α-diarsenic tritelluride [C2/m], Co_i
functional: r2SCAN+rVV10
remark: a lower state may be missing; this charge state isn't settled
local magnetic moment on the Co atom in charge state 0, within its PAW sphere: 0.95 μ_B